With PBE0+D3(BJ), we obtain for the (100) facet of Y₂ScInN₄ (space group I4̄m2) (4.8 Å slab) an EA of 1.68 eV. With HSE, we obtain for a 2D sheet of HfZrSe₄ (space group C2/m) (4 monolayers) an EA of 5.04 eV. Calculations on a 2D sheet of α-stannous oxide (4 monolayers) with DFT-LDA yield an EA of 4.15 eV. In experiments on SnO (P4/nmm), the electron affinity is 3.8 eV (printed film about 4 nm thick, UPS). Calculations on the (100) facet of rubidium tetrachlorocadmate (space group I4/mmm) (13.0 Å slab) with HSE yield an EA of 2.54 eV. With TPSS, we obtain for a (001) film of TiO2 (about 9 Å thick, with S for the outermost O) an EA of 5.17 eV. Calculations on the (11-20) surface of Zn2SSe (space group R3m) (7.8 Å film) with GGA-PBE yield an EA of 3.51 eV. With HSE06@PBE, we obtain for the (11-20) surface of Mg2SSe (space group R3m) (10.1 Å film) an EA of 2.89 eV. Calculations on the (010) facet of Sc₄AlN₅ (space group Immm) (4.4 Å slab) with HSEsol yield an EA of 2.28 eV. With HSE, we obtain for a sheet of PbGePBr (space group Pmn21) (1 layer) an EA of 4.29 eV. With r²SCAN, we obtain for the (010) facet of InGa₂Sb₃ (space group Cm) (20.2 Å slab) an EA of 4.01 eV. With DFT-LDA, we obtain for the (001) facet of tin ditelluride (space group Pa3̄) (14.9 Å slab) an EA of 4.26 eV. With HSE, we obtain for the (0001) facet of beta-tin(IV) nitride (space group P6₃/m) (8.6 Å slab) (remark: doubtful: the cell's symmetry or starting geometry may have kept it from a lower structure) an EA of 5.42 eV. With DFT-LDA, we obtain for a (001) slab of yttrium mononitride (about 15 Å thick, with scandium in place of the outermost yttrium) an EA of 4.57 eV. Calculations on a sheet of HfPtS4 (space group P2/m) (3 layers) with HSE (remark: doubtful: the cells may differ in a second way, such as a distortion that only some of them made, so their differences needn't come from the stated change) yield an EA of 4.95 eV. With GGA-PBE, we obtain for the (100) facet of hafnium orthosilicate (space group I4̄m2) (7.5 Å slab) an EA of 2.79 eV. With GGA-PBE, we obtain for the (112̄0) facet of KInS₂ (space group R3̄m) (7.9 Å slab) an EA of 2.85 eV. Calculations on a 2D sheet of CdI2-type magnesium iodide (2 monolayers) with PBE+D3(BJ) yield an EA of 2.72 eV. Calculations on the (100) facet of PbCaO₂ (space group Pmma) (4.9 Å slab) with RPBE+D3 yield an EA of 1.38 eV. With optB88-vdW, we obtain for the (010) facet of In₃Al₂As₄Sb (space group Cm) (8.5 Å slab) an EA of 4.16 eV. Calculations on the (001) surface of orthorhombic CaTiO3 (space group Pnma) (10.7 Å film) with HSE yield an EA of 2.86 eV. Calculations on the (100) surface of SnGeO4 (space group I-4m2) (3.9 Å film) with GGA-PBEsol yield an EA of 5.41 eV. Calculations on the (112̄0) facet of MgZnSSe (space group P3m1) (8.1 Å slab) with revPBE+D3(BJ) yield an EA of 3.37 eV. Calculations on the (001) facet of TiMoN₂O₂ (space group C2/m) (6.3 Å slab) with optB88-vdW yield an EA of 5.08 eV. With HSE06@PBE, we obtain for the (112̄0) facet of Pb₃SSeTe (space group P3m1) (8.9 Å slab) an EA of 3.44 eV. Calculations on the (112̄0) facet of Al₂CTe (space group R3m) (5.4 Å slab) with GGA-PBE yield an EA of 4.18 eV. Calculations on a sheet of 2H-SnS2 (space group P-3m1) (3 layers) with PBE0@PBE yield an EA of 4.82 eV. When SnS2 (P-3m1) is measured, the electron affinity is 4.2 eV. Calculations on a 2D sheet of lead dibromide (space group Cmce) (1L nanosheet) with r²SCAN yield an EA of 4.06 eV. Calculations on the (010) facet of Pb₂TiSnO₆ (space group Amm2) (12.0 Å slab) with DFT-LDA yield an EA of 3.76 eV. Calculations on the (112̄0) facet of wurtzite aluminum antimonide (space group P6₃mc) (8.7 Å slab) with PBEsol+D3(BJ) yield an EA of 3.89 eV. Experiment gives AlSb (F-43m) an electron affinity of 3.64 eV. With HSE, we obtain for the (100) facet of Ga₄AlPAs₄ (space group I4̄m2) (4.0 Å slab) an EA of 3.43 eV. Calculations on the (10-10) surface of wurtzite GaP (space group P63mc) (6.7 Å film) with revPBE+D3 yield an EA of 3.56 eV. As measured, GaP (cubic, F-43m) has an electron affinity of 4 eV. Calculations on the (111) facet of cesium hexaiodostannate(IV) (space group Fm3̄m) (20.9 Å slab) with PBE0@PBE yield an EA of 4.95 eV.